First-principles data

Sn4As3 (R-3m, #166) by r²SCAN => plasma energy ħω_p along a 5.5 eV, Drude plasma energy ħω_p in the c direction 3.8 eV
Cs3SiF7 (P4/mbm, #127), hole-type charge carriers by r2SCAN with spin–orbit coupling => S at carrier concentration 1e+18 cm⁻³ and T = 900 K 855 uV/K, S at carrier concentration 1e+19 cm⁻³ and T = 900 K 657 uV/K, S at carrier concentration 1e+20 cm⁻³ and T = 900 K 458 uV/K, S at carrier concentration 1e+21 cm⁻³ and T = 900 K 258 uV/K
Li3Y3HfS8 (R-3m) by r²SCAN => average vibrational frequency of the lithium atoms 198 1/cm, average vibrational frequency of the yttrium atoms 149 1/cm, average vibrational frequency of the hafnium atoms 108 1/cm, average vibrational frequency of the sulfur atoms 234 1/cm
InGa2AlO6 (C2/c, #15), for T = 300 K by r²SCAN => phonon frequency below which 50% of the heat is carried for a grain size of 100 nm 92 1/cm, phonon frequency below which 90% of the heat is carried for a grain size of 100 nm 233 1/cm